## Cu3In (Pm-3m), cell parameters taken from Cu3Ge
PET-MAD-S 1.6 (machine-learned potential) results
Hill shear modulus: 73.02 GPa
Young's modulus (Voigt–Reuss–Hill average): 194.0 GPa
single-crystal elastic constant C11: 241.0 GPa
single-crystal elastic constant C12: 162.1 GPa
single-crystal elastic constant C44: 110.1 GPa
Voigt-Reuss-Hill Poisson ratio ν_VRH: 0.328

## AlBNSb (R3m)
PET-OMAD-S (machine-learned potential) results
Hill shear modulus: 70.41 GPa
Young's modulus (Voigt–Reuss–Hill average): 177.3 GPa
single-crystal elastic constant C11: 249.3 GPa
single-crystal elastic constant C12: 76.95 GPa
single-crystal elastic constant C13: 47.86 GPa
single-crystal elastic constant C33: 259.4 GPa